Crystal & Symmetry & Functional & Remark & Highest-frequency Γ mode without LO–TO splitting [cm⁻¹] \\
\hline
HfSn2SiO8 & Pm & MACE-MPA-0 (machine-learned potential) & without LO-TO splitting & 803 \\